{"formula": "Ta3As(100) surface", "sg": "I-4", "case": "12.9 Å thick film", "xc": "DFT (PBEsol)", "workfunction [eV]": 3.82}
{"formula": "Ga7Al3(100) surface", "sg": "C2/m", "case": "7.4 Å thick film", "xc": "r2SCAN meta-GGA", "workfunction [eV]": 4.25}